CO on the 0.5 ML threefold-O (2×1) precovered Mo(110) surface (adsorbed without dissociation, 0.89/nm²) was studied in vdW-DF2, where its shortest bond from adsorbate C to surface Mo equals 2.10 Å.